Simulation summary

## the aqueous cleavage of the B-O bond of B(OH)F-OSi(OH)3 (a cluster model of borosilicate glass) by H2PO4⁻, 3 further explicit waters, etchant at 1 mol/L, associative path
ωB97M-V/C-PCM//B3LYP-D4 results
remark: this method missed its lab check
ΔG_RC relative to isolated reactants (T = 25 °C): -2.8 kJ/mol
G(adduct intermediate) − G(separated reactants) at 25 °C: -36.6 kJ/mol
Gibbs energy of the B–O cleavage/H-transfer transition state TS2 at 25 °C relative to the reactants at infinite separation: 8.3 kJ/mol
ΔG_PC relative to isolated reactants (T = 25 °C): -12.0 kJ/mol

## Si-H bond of Si(SiH3)F2-H, a model cluster for silicon, oxidized by aqueous H2O2 in the presence of HF, stepwise oxidation by 1 molar preassociated etchant with 3 added explicit waters
LC-ωPBE-D3(BJ)/SMD//B3LYP-D4 results
remark: this method missed its lab check
ΔG_RC relative to isolated reactants (T = 25 °C): 21.7 kJ/mol
G(adduct intermediate) − G(separated reactants) at 25 °C: 36.0 kJ/mol
second transition-state free energy at 25 °C for oxygen–hydrogen bond formation with hydrogen transfer and cleavage of the Si–H and O–O bonds, referenced to infinitely separated reactants: 95.9 kJ/mol
ΔG_PC relative to isolated reactants (T = 25 °C): -453.8 kJ/mol

## aqueous Si(OH)3-H + H2O reaction (Si–H cleavage assisted by H3PO4), 3 additional explicit water molecules, 1 M etchant, associative mechanism
r²SCAN-D4/SMD//B3LYP-D4 results
remark: this method missed its lab check
ΔG_RC relative to isolated reactants (T = 25 °C): 11.3 kJ/mol
G(adduct intermediate) − G(separated reactants) at 25 °C: 56.9 kJ/mol
Gibbs free energy of TS2 (Si–H cleavage and 4 H transfers) relative to the separated reactants at 25 °C: 79.9 kJ/mol
ΔG_PC relative to isolated reactants (T = 25 °C): -61.8 kJ/mol

## the aqueous cleavage of the Zr-O bond of ZrF3-OSi(OH)3 (a cluster model of a silicate of Zr) by OH⁻, 3 further explicit waters, etchant at 1 mol/L, hydrolysis
ωB97M-V/C-PCM//B3LYP-D4 results
remark: this method missed its lab check; includes the metal's uptake of water; the metal may hold too few waters; forms with a further bridge, which can be much lower, were left out
ΔG_RC relative to isolated reactants (T = 25 °C): -181.7 kJ/mol
relative Gibbs free energy of the Zr–O cleavage TS at 25 °C (separated reactants = 0): -118.6 kJ/mol
ΔG_PC relative to isolated reactants (T = 25 °C): -157.3 kJ/mol